Simulation summary

Ag₂Cu₂TiSe₄ (I4̄2m, #121) by MACE-MPA-0 (machine-learned potential) -> elastic modulus C44 12.69 GPa, VRH Poisson's ratio 0.347, longitudinal wave velocity of the polycrystalline aggregate 3.514 km/s, transverse wave speed cT in a polycrystalline solid 1.700 km/s, elastic Debye temperature θD 199.5 K
Nb₂VZn (P4/mmm, #123) by PET-OMat-S (machine-learned potential) -> elastic modulus C44 31.37 GPa, VRH Poisson's ratio 0.377, longitudinal wave velocity of the polycrystalline aggregate 5.081 km/s, transverse wave speed cT in a polycrystalline solid 2.257 km/s, elastic Debye temperature θD 299.9 K
Bi4S4I3Cl (P3m1) by HSE06+D3(BJ) -> elastic modulus C44 10.53 GPa, highest Gamma-point phonon wavenumber of the calculated cell 258.5 cm⁻¹, mixing energy relative to BiSCl and BiSI in the P3m1 structure 6.549 meV/atom, VRH Poisson's ratio 0.274
Ag₈Al (I4/mmm, #139) by GFN1-xTB (tight binding) -> elastic modulus C44 27.37 GPa, VRH Poisson's ratio 0.412, longitudinal wave velocity of the polycrystalline aggregate 3.780 km/s, transverse wave speed cT in a polycrystalline solid 1.463 km/s, elastic Debye temperature θD 186.6 K
chalcopyrite AgAlS₂ by PET-OMAD-S (machine-learned potential) -> elastic modulus C44 19.70 GPa, highest Gamma-point phonon wavenumber of the calculated cell 432.3 cm⁻¹, VRH Poisson's ratio 0.382, longitudinal wave velocity of the polycrystalline aggregate 4.897 km/s, transverse wave speed cT in a polycrystalline solid 2.142 km/s, elastic Debye temperature θD 262.2 K
Sc₅C (R3̄m, #166) by PET-OMAD-S (machine-learned potential) -> elastic modulus C44 20.74 GPa, VRH Poisson's ratio 0.271, longitudinal wave velocity of the polycrystalline aggregate 5.587 km/s, transverse wave speed cT in a polycrystalline solid 3.130 km/s, elastic Debye temperature θD 378.3 K
AgZnAsS₄ (I4̄, #82) by SevenNet-l3i5 (machine-learned potential) -> elastic modulus C44 18.24 GPa, VRH Poisson's ratio 0.277, longitudinal wave velocity of the polycrystalline aggregate 3.441 km/s, transverse wave speed cT in a polycrystalline solid 1.910 km/s, elastic Debye temperature θD 224.7 K
NbIrNiZn (I4̄m2, #119) by SevenNet-l3i5 (machine-learned potential) -> elastic modulus C44 45.07 GPa, VRH Poisson's ratio 0.411
RbIF₆ (R3̄m, #166) by optB88-vdW -> elastic modulus C44 -0.58 GPa
YScCuAg (P4mm) by PET-MAD-S 1.6 (machine-learned potential) -> elastic modulus C44 34.33 GPa, VRH Poisson's ratio 0.307, longitudinal wave velocity of the polycrystalline aggregate 4.303 km/s, transverse wave speed cT in a polycrystalline solid 2.272 km/s, elastic Debye temperature θD 276.9 K
Ge5S2Se2Te (R3m) by PET-OMat-S (machine-learned potential) -> elastic modulus C44 26.80 GPa, VRH Poisson's ratio 0.260, longitudinal wave velocity of the polycrystalline aggregate 3.482 km/s, transverse wave speed cT in a polycrystalline solid 1.984 km/s, elastic Debye temperature θD 228.6 K
Ca2ScNbO6 (R-3) by SevenNet-l3i5 (machine-learned potential) (remark: doubtful: the cell is unstable against strain in DFT) -> elastic modulus C44 19.67 GPa, VRH Poisson's ratio 0.372, longitudinal wave velocity of the polycrystalline aggregate 6.988 km/s, transverse wave speed cT in a polycrystalline solid 3.156 km/s, elastic Debye temperature θD 453.0 K
Cs2RbKS2 (P-4m2) by PBEsol -> elastic modulus C44 4.33 GPa, highest Gamma-point phonon wavenumber of the calculated cell 177.9 cm⁻¹, mixing energy relative to Rb₃KS₂ and Cs₃KS₂ in the P4̄m2 structure 8.552 meV/atom, VRH Poisson's ratio 0.340, longitudinal wave velocity of the polycrystalline aggregate 2.802 km/s, transverse wave speed cT in a polycrystalline solid 1.379 km/s
InGa5NP4As (R3) by PBEsol -> elastic modulus C44 40.48 GPa, highest Gamma-point phonon wavenumber of the calculated cell 503.5 cm⁻¹, mixing energy relative to In₆NP₄As and Ga₆NP₄As in the R3 structure 3.346 meV/atom, VRH Poisson's ratio 0.262, empirically predicted hardness HV 7.406 GPa, longitudinal wave velocity of the polycrystalline aggregate 5.635 km/s
Ca₃Ir₂Au (P4/mmm, #123) by MACE-MPA-0 (machine-learned potential) -> elastic modulus C44 38.60 GPa, VRH Poisson's ratio 0.324, longitudinal wave velocity of the polycrystalline aggregate 3.354 km/s, transverse wave speed cT in a polycrystalline solid 1.712 km/s, elastic Debye temperature θD 205.9 K
ZrTiCu (P4/mmm, #123) by SevenNet-l3i5 (machine-learned potential) -> elastic modulus C44 47.79 GPa, VRH Poisson's ratio 0.368, longitudinal wave velocity of the polycrystalline aggregate 5.039 km/s, transverse wave speed cT in a polycrystalline solid 2.300 km/s, elastic Debye temperature θD 297.4 K
AgCuGa (P6̄m2, #187) by SevenNet-0 (machine-learned potential) -> elastic modulus C44 7.86 GPa, VRH Poisson's ratio 0.434, longitudinal wave velocity of the polycrystalline aggregate 3.519 km/s, transverse wave speed cT in a polycrystalline solid 1.199 km/s, elastic Debye temperature θD 163.0 K
Sr₂ZnAs₂ (P3m1, #156) by vdW-DF-cx -> elastic modulus C44 9.31 GPa, VRH Poisson's ratio 0.320, longitudinal wave velocity of the polycrystalline aggregate 3.706 km/s, transverse wave speed cT in a polycrystalline solid 1.906 km/s, elastic Debye temperature θD 207.5 K
AlGa2As2Sb (P3m1) by PBEsol -> elastic modulus C44 31.28 GPa, VRH Poisson's ratio 0.265, empirically predicted hardness HV 5.142 GPa, longitudinal wave velocity of the polycrystalline aggregate 4.668 km/s, transverse wave speed cT in a polycrystalline solid 2.640 km/s, elastic Debye temperature θD 299.7 K
BaZn3Al4 (P4/mmm) by PET-MAD-S 1.6 (machine-learned potential) -> elastic modulus C44 49.98 GPa, VRH Poisson's ratio 0.238, longitudinal wave velocity of the polycrystalline aggregate 4.968 km/s, transverse wave speed cT in a polycrystalline solid 2.913 km/s, elastic Debye temperature θD 353.6 K
Ca2AuP (Fm-3m) by SOGGA11 -> elastic modulus C44 21.16 GPa, VRH Poisson's ratio 0.241, longitudinal wave velocity of the polycrystalline aggregate 4.026 km/s, transverse wave speed cT in a polycrystalline solid 2.350 km/s, elastic Debye temperature θD 269.5 K
Ta8Pd (I4/mmm) by PET-MAD-S 1.6 (machine-learned potential) -> elastic modulus C44 72.49 GPa, VRH Poisson's ratio 0.337, longitudinal wave velocity of the polycrystalline aggregate 3.804 km/s, transverse wave speed cT in a polycrystalline solid 1.887 km/s, elastic Debye temperature θD 242.4 K
NiAuAl2 (R3m) by PET-OMat-S (machine-learned potential) -> elastic modulus C44 47.39 GPa, VRH Poisson's ratio 0.392, longitudinal wave velocity of the polycrystalline aggregate 4.274 km/s, transverse wave speed cT in a polycrystalline solid 1.799 km/s, elastic Debye temperature θD 244.8 K
SrPdZn (P-6m2) by PET-OMat-S (machine-learned potential) -> elastic modulus C44 21.13 GPa, VRH Poisson's ratio 0.343, longitudinal wave velocity of the polycrystalline aggregate 3.427 km/s, transverse wave speed cT in a polycrystalline solid 1.675 km/s, elastic Debye temperature θD 192.5 K